Simulation summary

1. wurtzite GaN, N_i-Mn_Ga associate, lowest formation energy configuration for each q: DFT-r2SCAN (remark: not checked against measurements) lowest principal value of the elastic dipole (positive if it expands the crystal) (charge +1, Fermi level at the valence band top) 4.7 eV, middle principal value of the elastic dipole (positive if it expands the crystal) (charge +1, Fermi level at the valence band top) 14.2 eV, highest principal value of the elastic dipole (positive if it expands the crystal) (charge +1, Fermi level at the valence band top) 20.2 eV